{"compound": "Hf₈C₂N₃", "space_group": "C2/m, no. 12", "system": "(101) face", "method": "r²SCAN", "surface energy γ [J m-2]": 2.27}